Calculated properties

Sr2IrO5 (Pnma) | DFT-r2SCAN | volume 13.5 Å³/atom
rhombohedral Mn₂S₃O₁₂ (R3̄) | r2SCAN+U | mean on site force constant (Mn) 286 N/m | mean on site force constant (S) 1162 N/m | mean on site force constant (O) 362 N/m